Computed values

Formula & Space group & Case & Method & Remark & Result \\
\hline
Al₂Si₂Yb & P3̄m1 & (112̄0) facet, t_film = 12.4 Å & MS-PBEl & doubtful & average DOS within approximately ±0.2 eV of the Fermi level 0.051 states/eV per atom \\
Nb5Sn & Cmmm & - & r2SCAN+SOC & - & average DOS within approximately ±0.2 eV of the Fermi level 0.799 states/eV per atom \\
Ag₄Cu₅ & - & (001)-cut slab, ≈12-Å-thick layer, film plane {531} in the underlying cubic frame, outermost Ag exchanged for Pt & HSE03 & - & average DOS within approximately ±0.2 eV of the Fermi level 0.255 states/eV per atom \\
Mg₆Sn₃Sr₂ & P6̄2m & (101̄0) facet, t_film = 22.4 Å & r2SCAN & - & average DOS within approximately ±0.2 eV of the Fermi level 0.266 states/eV per atom \\
Rh₃W & I4/mmm & (100) facet, t_film = 3.8 Å & HSE06 & - & average DOS within approximately ±0.2 eV of the Fermi level 0.792 states/eV per atom \\
ordered ScSe₀.₅S₀.₅ & R3m & (112̄0) facet, t_film = 10.9 Å & PBEsol & - & average DOS within approximately ±0.2 eV of the Fermi level 0.596 states/eV per atom \\
InLaNi₂ & P6₃/mmc & (112̄0) facet, t_film = 11.0 Å & HSE06 & - & average DOS within approximately ±0.2 eV of the Fermi level 0.516 states/eV per atom \\
Sc4Au2AgGa & R-3m & - & HSE06 & - & average DOS within approximately ±0.2 eV of the Fermi level 0.485 states/eV per atom \\
ordered LaIn₀.₅Ga₀.₅ & P4/mmm & (110) facet, t_film = 8.0 Å & HISS+SOC & - & average DOS within approximately ±0.2 eV of the Fermi level 0.889 states/eV per atom \\
Ti3Pt2PdZn2Al & Amm2 & (010) surface, 6.4 Å film & HSE06 & - & average DOS within approximately ±0.2 eV of the Fermi level 0.682 states/eV per atom \\
Ca2PtAu & P21/m & (110) surface, 10.2 Å film & r2SCAN & - & average DOS within approximately ±0.2 eV of the Fermi level 0.362 states/eV per atom \\
Ge₄Hf₂Mo₃ & P2₁/c & (100) facet, t_film = 12.8 Å & r2SCAN+D3(BJ) & - & average DOS within approximately ±0.2 eV of the Fermi level 0.595 states/eV per atom \\
TiRuRhZn & - & (110) film, about 9 Å thick & HISS+SOC & - & average DOS within approximately ±0.2 eV of the Fermi level 0.402 states/eV per atom \\
NbPt₂ & - & (110)-cut slab, approximately 10 Å thick, with Ta on the outermost Nb sites & PBEsol & - & average DOS within approximately ±0.2 eV of the Fermi level 0.592 states/eV per atom \\
AuAg2In & I-4m2 & - & PBEsol & - & average DOS within approximately ±0.2 eV of the Fermi level 0.295 states/eV per atom; average vF 12.39 10⁵ m/s; shear modulus (VRH average) 25.40 GPa; Hill-averaged Young's modulus 71.02 GPa; C11 136.2 GPa; C12 99.12 GPa \\
Pd4Cu5 & I4/mmm & (100) surface, 8.0 Å film & PBEsol & - & average DOS within approximately ±0.2 eV of the Fermi level 0.707 states/eV per atom \\
Cu₂LaNi & P1̄ & (001) facet, t_film = 6.0 Å & AM05 & - & average DOS within approximately ±0.2 eV of the Fermi level 0.876 states/eV per atom \\
BaCaGaIr & R3m & - & LDA & - & average DOS within approximately ±0.2 eV of the Fermi level 0.661 states/eV per atom; average vF 3.083 10⁵ m/s \\
ScPd2Cu & I4/mmm & (100) surface, 6.0 Å film & PBEsol & doubtful & average DOS within approximately ±0.2 eV of the Fermi level 0.452 states/eV per atom \\
Fe₄MnV₅ & P4/mmm & - & PBEsol & - & average DOS within approximately ±0.2 eV of the Fermi level 1.192 states/eV per atom; near-EF spin polarization 57.01 %; shear modulus (VRH average) 76.10 GPa; Hill-averaged Young's modulus 206.6 GPa; C11 341.0 GPa; C12 189.1 GPa \\
BiCuSr & P6̄m2 & - & r2SCAN & - & average DOS within approximately ±0.2 eV of the Fermi level 0.220 states/eV per atom; average vF 3.719 10⁵ m/s \\
BaFe₂Se₄ & I4/m & (100) facet, t_film = 7.7 Å & MVS & - & average DOS within approximately ±0.2 eV of the Fermi level 0.587 states/eV per atom; near-EF spin polarization 38.23 %; largest on-site spin moment 3.389 Bohr magnetons \\
AlCuW & P3₁12 & - & HSE06 & - & average DOS within approximately ±0.2 eV of the Fermi level 0.354 states/eV per atom \\
Ni₂Si₂Yb & I4/mmm & - & MS1 & - & average DOS within approximately ±0.2 eV of the Fermi level 0.588 states/eV per atom \\